Computed values

NiRhMo2 in Pmmm, orthorhombic | DFT-PBEsol | density of states within about 0.4 eV of the Fermi level 0.808 states/eV per atom